[DFT (PBE)] MoWO6 (P4mm) (remark: doubtful: the cell and its end members may not have kept one structure): energy of mixing from WO3 and MoO3 in the P4/nmm structure = 3.979 meV/atom